DFT results

W4Fe4Si3As (space group P-43m, #215) (temperature: 300) was studied in Boltzmann equation in r2SCAN (remark: without scattering by electrons; metallic, and in good metals electrons carry most of the heat; the lattice part leaves out scattering by electrons, so may be too high), where its average lattice thermal conductivity at room temperature from the Boltzmann transport equation with r2SCAN equals 29.05 W/(m·K), its κ_lat along the lowest-conductivity axis (T = 300 K, BTE, r²SCAN) equals 29.05 W/(m·K) and its anisotropy factor κ_lat(max)/κ_lat(min) at room temperature from the BTE with the r2SCAN meta-GGA equals 1.00.
Within Boltzmann equation in r2SCAN, Be3WN4 (space group Pmn2_1, #31) (temperature: 300) is found to have an average lattice thermal conductivity at room temperature from the Boltzmann transport equation with r2SCAN of 30.22 W/(m·K), a κ_lat along the lowest-conductivity axis (T = 300 K, BTE, r²SCAN) of 27.08 W/(m·K), an anisotropy factor κ_lat(max)/κ_lat(min) at room temperature from the BTE with the r2SCAN meta-GGA of 1.19, a mean fractional phonon linewidth at room temperature from r²SCAN Boltzmann transport calculations of 0.60 % and a fraction of the phonon thermal conductivity carried by interband tunneling at room temperature (r2SCAN BTE) of 1.00 %.
Within Boltzmann equation in r2SCAN, CsVF3 (space group P63/mmc) (temperature: 300) (remark: without scattering by spins) is found to have an average lattice thermal conductivity at room temperature from the Boltzmann transport equation with r2SCAN of 2.18 W/(m·K) and a κ_lat along the lowest-conductivity axis (T = 300 K, BTE, r²SCAN) of 0.73 W/(m·K).
Within Boltzmann equation in r2SCAN, Pd3Tl (space group P63/mmc) (temperature: 300) (remark: without scattering by electrons; metallic, and in good metals electrons carry most of the heat; the lattice part leaves out scattering by electrons, so may be too high) is found to have an average lattice thermal conductivity at room temperature from the Boltzmann transport equation with r2SCAN of 2.24 W/(m·K), a κ_lat along the lowest-conductivity axis (T = 300 K, BTE, r²SCAN) of 2.03 W/(m·K) and an anisotropy factor κ_lat(max)/κ_lat(min) at room temperature from the BTE with the r2SCAN meta-GGA of 1.31.
Mg2ZrCrC2N2 (space group P6_3/mmc, #194) (temperature: 300) was studied in Boltzmann equation in r2SCAN (remark: without scattering by electrons or spins; metallic, and in good metals electrons carry most of the heat; the lattice part leaves out scattering by electrons, so may be too high), where its average lattice thermal conductivity at room temperature from the Boltzmann transport equation with r2SCAN equals 14.98 W/(m·K), its κ_lat along the lowest-conductivity axis (T = 300 K, BTE, r²SCAN) equals 7.85 W/(m·K) and its anisotropy factor κ_lat(max)/κ_lat(min) at room temperature from the BTE with the r2SCAN meta-GGA equals 2.36.